Computed values

[HSE06-D3(BJ)//r2SCAN+rVV10 with a ωB97M-V cluster correction] low-cristobalite SiO2(101) carrying 4.9 single silanol (≡Si–OH) sites per nm², etch step (*NH)Si(CH3)3 + HCl(g) → *NH2 + SiCl(CH3)3(g) (HCl breaking the last Si-N back bond), A_cell = 1.63 nm² (remark: r2SCAN+rVV10 missed its lab check on barriers; a higher saddle may lie on the way; the saddle covers only a later part of the step): activation energy Ea with respect to the adsorbed reactant state = 1.06 eV, TS energy relative to isolated reactants = 0.22 eV